Formula & Case & Theory & Remark & Result \\
\hline
low-cristobalite SiO$_2$(101) carrying 4.9 single (Q³) SiOH groups per 100 Å² & reaction B-O-H* + GaMe3 → B-O-GaMe2* + CH4 (next cycle's ligand exchange; following O-H* + BCl3 → O-BCl2* + HCl and then O-BCl2* + H2O → O-BCl(OH)* + HCl and then O-BCl(OH)* + H2O → O-B(OH)2* + HCl; the grafted B is bonded to one O of the surface), 1.63 nm² cell & RPBE//r2SCAN+rVV10 & r2SCAN+rVV10 missed its lab check on barriers & activation barrier (from the adsorbed state) 0.65 eV; transition-state energy (relative to the separated reactants) 0.79 eV; reverse barrier (from the adsorbed products) 1.57 eV; overall barrier (largest rise from any state to a later one, desorption included) 0.79 eV \\
hydroxylated monoclinic HfO$_2$(-111) with 2.3×10¹⁴ cm⁻² terminal and 2.3×10¹⁴ cm⁻² bridging OH groups & reaction CoCp(CO)2 → Co(C5H5)(CO)* + CO (neutral ligand's displacement), 1.31 nm² cell & HSE06-D3(BJ)//r2SCAN+rVV10 & not checked against measurements; a spin crossing wasn't calculated; its electronic state is in doubt; the barrier may be largely the molecule's release from another site & activation barrier (from the adsorbed state) 1.29 eV; transition-state energy (relative to the separated reactants) 0.23 eV; reverse barrier (from the adsorbed products) 0.26 eV \\
(111) face of silicon with all top-layer atoms singly terminated by OH & etch step (*Si)3Si(OH) + HBr(g) → (*Si)3SiBr + H2O(g) (HBr replacing OH), 1.15 nm² cell & r2SCAN+rVV10 & this method missed its lab check on barriers; a higher saddle may lie on the way; the saddle covers only a later part of the step & activation barrier (from the adsorbed state) 0.58 eV \\
β-Si$_3$N$_4$(10-10) surface with 4.5 NH$_2$ groups and 4.5 NH groups per nm² & etch step (*N)2SiF2 + HF(g) + HF(g) → (*N)SiF3 + *NH + HF(g) (HF breaking the Si-N back bond, with a second HF as the proton's relay; once the site has reacted with 1 HF), 1.32 nm² cell & rev-vdW-DF2//r2SCAN+rVV10 & r2SCAN+rVV10 missed its lab check on barriers; a higher saddle may lie on the way; a proton is already shared or passed in the adsorbed state & activation barrier (from the adsorbed state) 2.02 eV \\
F-covered amorphous Al$_2$O$_3$ (7.2 F atoms/nm²) & ligand transfer F* + Zn(CH3)2 → CH3* + ZnF(CH3), which hands CH3 to a top Al atom (originally bonded to 2 O and 2 F), 1.11 nm² cell & ωB97M-V//r2SCAN+rVV10 & r2SCAN+rVV10 missed its lab check on barriers; one patch of a glass that a learned potential made; the surface is metastable, as it has a lower form & activation barrier (from the adsorbed state) 0.53 eV; transition-state energy (relative to the separated reactants) -0.10 eV; reverse barrier (from the adsorbed products) 0.92 eV \\
clean Ge(111)-(2×2) with adatoms & reaction SiH3Cl(g) → SiH3* + Cl* (dissociative adsorption; SiH3 goes to the Ge rest atom and Cl to the Ge adatom) at an adatom and the nearest rest atom (bare Ge and bare Ge), 1.66 nm² cell & HSE06-D3(BJ)//r2SCAN+rVV10 & r2SCAN+rVV10 missed its lab check on barriers & activation barrier (from the adsorbed state) 0.33 eV; transition-state energy (relative to the separated reactants) -0.15 eV; reverse barrier 1.08 eV; overall barrier (largest rise from any state to a later one) 0.33 eV \\
hydrogenated amorphous silicon, with 10% H (modelled as H12Si108) & reaction Si-Si + H2S → Si-SH + H-Si of one molecule with one Si-Si bond, at one 2.45 Å bond picked for a low product, with the attacked Si bonded to 1 H and 3 Si, and the leaving Si to 4 Si at angles of 109°, 119° and 122° to the bond & r2SCAN+rVV10 & barely checked against measurements; a learned potential made the glass; other bonds change too; probably about 0.2 eV too low, to judge by coupled cluster on molecules & activation barrier (from the molecule's lowest state beside the bond) 1.66 eV \\
pristine InAs(110) surface & reaction AlMe3 → AlMe2* + Me* (dissociative adsorption), 1.57 nm² cell & r2SCAN+rVV10 & this method missed its lab check on barriers & activation barrier (from the adsorbed state) 0.55 eV; transition-state energy (relative to the separated reactants) -0.70 eV; reverse barrier 0.36 eV \\
hydroxylated β-Ga$_2$O$_3$(010) with a terminal-OH coverage of 5.8 per nm² and a bridging-OH coverage of 5.8 per nm² & reaction OH* + phenol → OPh* + H2O (surface group's replacement), 1.37 nm² cell & r2SCAN+rVV10 & not checked against measurements; the barrier may be largely the molecule's release from another site & activation barrier (from the adsorbed state) 0.61 eV; transition-state energy (relative to the separated reactants) -0.50 eV; reverse barrier (from the adsorbed products) 0.21 eV; overall barrier (largest rise from any state to a later one, desorption included) 0.92 eV \\